Calculations on hexagonal Au3Cu2Zr3 (10-10) in P-62m (17.8 Å film) with SOGGA yield an electronic density of states near the Fermi level (within about 0.2 eV) of 0.982 states/eV per atom. Calculations on substitutional Co on the Fe site (Co_Fe) in monoclinic FeSc3Si3 in C2/m (1 in 6) with r2SCAN+rVV10 yield an electronic density of states near the Fermi level (within about 0.4 eV) of 0.568 states/eV per atom. Calculations on substitutional Se on the Sb site (Se_Sb) in trigonal Al2As3In2Sb in P3m1 (1 in 4) with r²SCAN yield a computed maximum gap around the Fermi energy of 0.651 eV and a computed HOMO-LUMO energy gap ΔEHL of 0.000 eV. Calculations on substitutional Ca on the Ba site (Ca_Ba) (4-fold site) in tetragonal Ba5Mg4Sr in P4/mmm (1 in 20) with HSE03 yield an electronic density of states near the Fermi level (within about 0.4 eV) of 0.930 states/eV per atom. Calculations on the (110) surface of MgWRh2 in P4/mmm (4.0 Å film) with r2SCAN+SOC yield an electron work function of 4.5 eV. Calculations on orthorhombic Ag2CdGeSeTe3 in Ama2 with HSE12 yield a computed Eg of 0.7 eV. With LDA, we obtain for substitutional Zn (Zn_C) (site 1 of 2) in 2H graphite (C) (1 in 48) (remark: doubtful: it includes the strain energy of another functional's geometry) a substitution energy of 9.8 eV. Calculations on rhombohedral ILi2O6Y (11-20) in R-3 (5.1 Å film) with HSE06 yield a computed Eg of 3.0 eV.